Simulation summary

Compound & Symmetry & Functional & Remark & Result & lab value \\
\hline
rhombohedral GaI3 & No. 148 & r2SCAN+D4 & - & density ρ 5.17 g/cm3; ΔE vs. competing phases 113 meV atom⁻¹ & GaI3 (phase not stated): density = 4.5 g/cm³ \\
zircon-type ErVO4 & - & G0W0@r2SCAN & 4f levels left out & lowest direct QP gap from one-shot GW starting from r2SCAN 5.20 eV; direct QP gap minus fundamental QP gap (G_0W_0 from r2SCAN) 0.00 eV & - \\